Calculated properties

formula & space group & case & method & surface energy per unit area [J/m2] \\
\hline
ZrPdSn & P6_3/mmc & (10-10) slab, 12.1 Å film & r2SCAN+D3(BJ) & 1.84 \\